Simulation summary

According to r2SCAN, K2ZnH4 [Pnma] has an energy required to liberate one H2 molecule of 1.00 eV per molecule and a first-stage gravimetric H2 release capacity of 0.49 %.
At the r2SCAN level, CoRbH3 [P6_3/mmc] shows an energy required to liberate one H2 molecule of 0.39 eV per molecule and a first-stage gravimetric H2 release capacity of 0.68 %.
At the r2SCAN level, β1-V2H (remark: the crystal is unstable) shows an energy required to liberate one H2 molecule of 1.08 eV per molecule.
At the r2SCAN level, MgZr2H6 [R-3m] shows an energy required to liberate one H2 molecule of 0.95 eV per molecule and a first-stage gravimetric H2 release capacity of 0.95 %.